Computed values

Crystal  Symmetry  Case  Functional  Calculated electronic band gap [eV]  lab value
BaZnO2  Cmcm  -  M06-SX  4.15  -
tetragonal TaAuAg  P4/nmm  -  HSE06  0.00  -
tetragonal Pb$_5$SSe$_3$Te  I4mm  -1.5% uniaxial strain along [001]  HSE06  0.72  -
scheelite SrWO$_4$  -  -  LDA  4.47  -
cubic TaRuPt$_4$  F$\bar{4}$3m  on the lattice of TaRuNi4  HSE06  0.00  -
cubic TiTa$_2$Mo  Fm$\bar{3}$m  -  optB88-vdW  0.00  -
rhombohedral Ca$_3$SiO$_5$  R3m  -0.5% uniaxial strain along [0001]  M06-2X  7.06  -
alpha-quartz GeO$_2$  -  -  M05  6.53  band gap = 6.6 eV (hexagonal, quartz type)
HfTiS4  C2/c  on the lattice of HfZrS4  HSE06  1.40  -
Rh3Ag2Sb  P-3m1  +1.2% biaxial strain in the (0001) plane  optB86b-vdW  0.00  -
monoclinic HfZrO$_4$  C2/m  -  PBEsol  4.08  -
CsRbCa2As2  P4mm  -  HSE06  1.98  -
TaCuZn2  P4mm  -  HSE12  0.00  -
cubic perovskite BaZrO$_3$  -  -1% uniaxial strain along [001]  HSE06  4.63  unstrained BaZrO3 (cubic perovskite, Pm-3m): band gap = 5.3 eV
Ca2GeO4  Ama2  -  r²SCAN  4.25  -
cubic AlNbO$_4$  F$\bar{4}$3m  -  HSE06  6.62  -